The etch step (*Ge)2(*GeF)SiF + HF(g) → (*Ge)(*GeF)SiF2 + *GeH (HF breaking the Si-Ge back bond) on Si0.5Ge0.5(100)-(2×1), with one F on each dimer atom (at the Si that starts bonded to F at 1.59, Ge at 2.38, Ge at 2.38 and Ge at 2.46 Å, whose 2.38 Å bond breaks, 1.22 nm² cell) was studied in HSE06-D3(BJ)//r2SCAN+rVV10 (remark: r2SCAN+rVV10 missed its lab check on barriers; one random arrangement of the alloy), where its intrinsic activation barrier (referenced to the adsorbed reactants) equals 1.66 eV, its transition state energy ETS referenced to the free reactants equals 1.18 eV and its reverse activation barrier equals 1.73 eV.
Within r²SCAN, Mo (Im-3m) ([111] compression with full transverse and shear relaxation) (remark: past the first instability in r2SCAN) is found to have a lowest elastic wave modulus when strained 12% in compression of 62.2 GPa, a lowest elastic wave modulus when strained 20% in compression of -32.2 GPa and a lowest elastic wave modulus when strained 30% in compression of -338.1 GPa.
the gas-phase reaction B(SiMe3)3 → B(SiMe3)2 + SiMe3 was studied in PBE0-D3(BJ), where its length of the B-Si bond to the dissociating ligand before dissociation equals 2.011 Å, its Wiberg-Mayer bond order to the leaving group (total) equals 0.94, its compliance-based force constant of the bond that breaks equals 196 N/m, its q_Bader(leaving ligand) in the reactant equals 0.58 e and its non-ZPE-corrected dissociation energy to fragments in their unrelaxed geometries equals 367 kJ/mol.
Within PBEsol, Hf0.5Zr0.5O2 in the tetragonal P42/nmc phase with 6.25% silicon substitution on the cation sublattice (on a (001) polar-phase template at 0% epitaxial strain, in its own energetically favored orientation, one Hf15Zr15Si2O64 quasirandom configuration) (remark: not checked against measurements; the tetragonal cell is distorted, and is tetragonal only on average) is found to have a min(apc, bpc, cpc) of 5.018 Å, a second-longest pseudocubic lattice parameter of 5.040 Å and a longest cell edge in the pseudocubic setting of 5.283 Å.
The initial uptake of bis(ethylcyclopentadienyl)ruthenium after the inhibitor aniline (100 Pa; a layer with a one-molecule gap in each cell wherever it stays) on clean TiN(100) vs. amorphous Si3N4 (4.3 NH2/nm², 4.3 NH/nm²) (P_prec = 10 Pa) was studied in transition-state theory on optB88-vdW//r2SCAN+rVV10 (no better than guessing on published processes) (remark: r2SCAN+rVV10 missed its lab check on sticking probabilities; first steps on ideal surfaces, not a film's selectivity; one patch of a glass that a learned potential made; the slab has a lower form; this approach missed its lab check on selectivity; uptake on Si3N4 is rough; uptake on TiN(100) may be too low), where its lg of the uptake rate on TiN(100) relative to that on Si3N4, at 150 °C equals -31.4, its lg of the uptake rate on TiN(100) relative to that on Si3N4, at 250 °C equals -25.3 and its lg of the uptake rate on TiN(100) relative to that on Si3N4, at 350 °C equals -21.2.
An O atom (bonded to 3 In and 1 Ga; 3.83 Å from the defect) at an O vacancy (charge 0; the missing O was bonded to 2 In and 2 Zn; nearest metals In at 1.4 Å, Zn at 2.2 Å, Zn at 2.6 Å, Zn at 2.6 Å and In at 2.7 Å) in amorphous In-Ga-Zn oxide (In:Ga:Zn = 5:1:6) was studied in r²SCAN (remark: such values missed their lab check; a learned potential made the glass; the sign means little, as η is near 1), where its C_Q(¹⁷O) equals 1.74 MHz and its η (EFG) equals 0.96.
Tetrakis(dimethylamido)hafnium adsorbed on a full inhibitor layer of tris(dimethylamino)(methyl)silane (bound by SiMe(NMe2)3 + H* → SiC5H15N2* + C2H7N; 1.4 per nm²) on a-SiO2 slab with 4.1 surface OH per nm² (1.45 nm² periodic slab model) was studied in transition-state theory on optB88-vdW//r2SCAN+rVV10 (remark: not checked against measurements; one patch of a glass that a learned potential made; the slab has a lower form; with estimated vibrations), where its molecular desorption activation energy from the local Arrhenius slope at 250 °C equals 1.12 eV, its log10 of the rate coefficient for molecular desorption in s⁻¹ at 150 °C equals 5.8, its log10 of the rate coefficient for molecular desorption in s⁻¹ at 250 °C equals 8.3 and its log10 of the rate coefficient for molecular desorption in s⁻¹ at 350 °C equals 10.0.
Within PBEsol, interstitial O at a Σ5 (310)[001] symmetric tilt grain boundary in C1-structured CoSi2 (0.89 nm² per solute atom) (remark: not checked against measurements; the fracture surfaces are metastable) is found to have a Rice-Wang strengthening energy per solute atom (positive = strengthening, negative = embrittling), solute in its most stable site on either fracture surface of -1.21 eV.
A surface O atom (bonded to Ga and In, and to In of the adsorbate; 0.2 Å below the adsorbate-free surface's top heavy atom) beside intact adsorbed InCl3 on bare amorphous InGaZnO4 substrate (coverage = 0.86/nm2) was studied in PBEsol ΔSCF on r2SCAN+rVV10 geometries (remark: its lab check passed, but had no case like this; one small patch, and a learned potential made the glass), where its O 1s binding energy (referenced to the vacuum level of the adsorbate-free surface, calibrated to one measured line) equals 536.33 eV and its O 1s CLS relative to the substrate component equals 0.24 eV.
Within r2SCAN-D4//ωB97X-D3(BJ), the gas-phase dissociative ionization e⁻ + CoH(chd) → CoH + chd⁺ + 2 e⁻ (chd: 1,3-cyclohexadiene) (remark: not checked against measurements) is found to have a thermochemical onset at 0 K of 9.79 eV.
A Zn atom (bonded to 4 O; 2.82 Å from the defect) at interstitial H (charge -1; as H on metal; nearest metals In at 1.8 Å, Ga at 2.7 Å, Ga at 2.7 Å, Zn at 2.8 Å and Zn at 2.9 Å) in amorphous In-Ga-Zn oxide (In:Ga:Zn = 1:3:2) was studied in r²SCAN (remark: such values missed their lab check; a learned potential made the glass; usually not the lowest form at this charge), where its zinc-67 quadrupolar coupling C_Q equals 21.2 MHz and its η (EFG) equals 0.78.
Within r2SCAN ΔSCF on r2SCAN+rVV10 geometries, a Cl atom (bonded to Si of the surface) of reacted AlMe2Cl (split into CH3Al (on N), CH3 (on Si) and Cl (on Si)) on clean β-Si3N4(10-10) slab (coverage = 0.76/nm2) (remark: not checked against measurements; other products may be lower) is found to have a core-level Cl 2p3/2 binding-energy shift (relative to Cl bonded to Al in gaseous AlMe2Cl) of 0.31 eV, an initial-state part of the Cl 2p3/2 shift (relative to Cl bonded to Al in gaseous AlMe2Cl) of 1.56 eV and a final-state (screening) part of the Cl 2p3/2 shift (relative to Cl bonded to Al in gaseous AlMe2Cl) of -1.25 eV.